First-principles data

Within r²SCAN with HSE06 band edges, a native O interstitial in moganite (silica) (space group C2/c) (growth conditions most conducive to defect formation) is found to have a formation energy with Fermi level at valence band top (charge +1) of 2.44 eV, a formation energy with Fermi level at valence band top (charge 0) of 3.46 eV, a formation energy with Fermi level at valence band top (charge -1) of 7.26 eV and a formation energy with Fermi level at valence band top (charge -2) of 11.99 eV.
hexagonal Ga3Pd2Y(10-11) surface (space group P6/mmm) (outermost layer a half layer of Pd, subsurface Ga and, on the other side, outermost layer a half layer of Pd, subsurface YGa2) was studied in r2SCAN meta-GGA, where its mean surface energy equals 1.45 J/m² and its mean tensile surface stress averaged over directions equals 1.6 N/m.
Within r2SCAN meta-GGA, rhombohedral GaZr2C(10-11) surface (space group R-3m) (outermost layer a half layer of Ga, subsurface Zr) is found to have a work function of 3.30 eV.
Within r²SCAN with HSE06 band edges, a Ge monovacancy in tetragonal magnesium germanium nitride (space group I-42d) is found to have a transition level above valence band (+4/+3) of 0.35 eV, a transition level below conduction band (+4/+3) of 3.60 eV, a transition level above valence band (+3/+2) of 0.77 eV, a transition level below conduction band (+3/+2) of 3.19 eV, a transition level above valence band (+2/+1) of 1.40 eV and a transition level below conduction band (+2/+1) of 2.56 eV.